DFT results

- a-TiO2, one N2 molecule, at rest in the lowest-energy site of one cell, centered 1.77 Å from the nearest atom of the pristine glass, shortest contact N–O 2.40 Å: r2SCAN+rVV10 (remark: a learned potential made the glass; bonds of the glass change) guest harm. vib. freq. (highest, glass fixed) 2500 cm^-1, harmonic wavenumber ν̃ of the 2nd highest guest mode in a rigid glass matrix 280 cm^-1, 3rd highest harmonic eigenfrequency of the guest with the glass immobilised 240 cm^-1, 4th highest harmonic normal-mode frequency of the gas species with the glass network fixed 170 cm^-1, 5th highest harmonic normal-mode frequency of the gas species with the glass network fixed 150 cm^-1, 6th highest harmonic normal-mode frequency of the gas species with the glass network fixed 100 cm^-1
- a-Sc2O3, one triplet O2 molecule, at one cell's bottleneck, in a ring of 4 Sc and 4 O atoms, centred 1.1 Å from the nearest atom of the undisturbed glass, closest contact O to Sc 2.21 Å, at the transition state: r2SCAN+rVV10 (remark: a learned potential made the glass; bonds of the glass change; the search can miss sites where the gas takes an electron or reacts; for the intact gas, which may also react with the glass; the gas is partly an ion, which semilocal DFT favours; some of the gas's spin passes to the glass; one of the path's saddles is unconfirmed, so the barrier may be too low; a lower path may be missing) guest harm. vib. freq. (highest, glass fixed) 1150 cm^-1, harmonic wavenumber ν̃ of the 2nd highest guest mode in a rigid glass matrix 420 cm^-1, 3rd highest harmonic eigenfrequency of the guest with the glass immobilised 310 cm^-1, 4th highest harmonic normal-mode frequency of the gas species with the glass network fixed 250 cm^-1, 5th highest harmonic normal-mode frequency of the gas species with the glass network fixed 230 cm^-1
- a-HfAl2O5, one triplet O2 molecule, at rest in the lowest-energy site of one cell, centered 0.89 Å from the nearest atom of the pristine glass, shortest contact O–Hf 2.43 Å: r2SCAN+rVV10 (remark: a learned potential made the glass; bonds of the glass change; the search can miss sites where the gas takes an electron or reacts) guest harm. vib. freq. (highest, glass fixed) 1490 cm^-1, harmonic wavenumber ν̃ of the 2nd highest guest mode in a rigid glass matrix 280 cm^-1, 3rd highest harmonic eigenfrequency of the guest with the glass immobilised 210 cm^-1, 4th highest harmonic normal-mode frequency of the gas species with the glass network fixed 180 cm^-1, 5th highest harmonic normal-mode frequency of the gas species with the glass network fixed 150 cm^-1, 6th highest harmonic normal-mode frequency of the gas species with the glass network fixed 130 cm^-1
- amorphous Y2Si2O7, one triplet O2 molecule, at one cell's lowest site, centred 2.36 Å from the nearest atom of the undisturbed glass, closest contact O to Y 2.55 Å, at rest: r2SCAN+rVV10 (remark: a learned potential made the glass; the search can miss sites where the gas takes an electron or reacts) guest harm. vib. freq. (highest, glass fixed) 1570 cm^-1, harmonic wavenumber ν̃ of the 2nd highest guest mode in a rigid glass matrix 230 cm^-1, 3rd highest harmonic eigenfrequency of the guest with the glass immobilised 210 cm^-1, 4th highest harmonic normal-mode frequency of the gas species with the glass network fixed 160 cm^-1, 5th highest harmonic normal-mode frequency of the gas species with the glass network fixed 130 cm^-1, 6th highest harmonic normal-mode frequency of the gas species with the glass network fixed 110 cm^-1
- amorphous Na2Si2O5, one H2 molecule, at one cell's lowest site, centred 2.83 Å from the nearest atom of the undisturbed glass, closest contact H to O 2.53 Å, at rest: r2SCAN+rVV10 (remark: a learned potential made the glass) guest harm. vib. freq. (highest, glass fixed) 4280 cm^-1, harmonic wavenumber ν̃ of the 2nd highest guest mode in a rigid glass matrix 510 cm^-1, 3rd highest harmonic eigenfrequency of the guest with the glass immobilised 350 cm^-1, 4th highest harmonic normal-mode frequency of the gas species with the glass network fixed 310 cm^-1, 5th highest harmonic normal-mode frequency of the gas species with the glass network fixed 200 cm^-1, 6th highest harmonic normal-mode frequency of the gas species with the glass network fixed 120 cm^-1
- a-La2Si2O7, one Ar atom, at rest in the lowest-energy site of one cell, centered 2.63 Å from the nearest atom of the pristine glass, shortest contact Ar–O 2.80 Å: r2SCAN+rVV10 (remark: a learned potential made the glass) guest harm. vib. freq. (highest, glass fixed) 170 cm^-1, harmonic wavenumber ν̃ of the 2nd highest guest mode in a rigid glass matrix 130 cm^-1, 3rd highest harmonic eigenfrequency of the guest with the glass immobilised 90 cm^-1
- a-Nb2O5, one Kr atom, at one cell's bottleneck, in a ring of 5 Nb and 5 O atoms, centred 1.97 Å from the nearest atom of the undisturbed glass, closest contact Kr to O 2.53 Å, at the transition state: r2SCAN+rVV10 (remark: a learned potential made the glass; bonds of the glass change; one of the path's saddles is unconfirmed, so the barrier may be too low) guest harm. vib. freq. (highest, glass fixed) 230 cm^-1, harmonic wavenumber ν̃ of the 2nd highest guest mode in a rigid glass matrix 180 cm^-1
- a-SiO2 with a low mass density, one NO molecule, at one cell's bottleneck, in a ring of 8 Si and 8 O atoms, centred 2.39 Å from the nearest atom of the undisturbed glass, closest contact N to O 2.58 Å, at the transition state: r2SCAN+rVV10 (remark: the glass is a bond-switching model; the search can miss sites where the gas takes an electron or reacts) guest harm. vib. freq. (highest, glass fixed) 1970 cm^-1, harmonic wavenumber ν̃ of the 2nd highest guest mode in a rigid glass matrix 230 cm^-1, 3rd highest harmonic eigenfrequency of the guest with the glass immobilised 200 cm^-1, 4th highest harmonic normal-mode frequency of the gas species with the glass network fixed 160 cm^-1, 5th highest harmonic normal-mode frequency of the gas species with the glass network fixed 140 cm^-1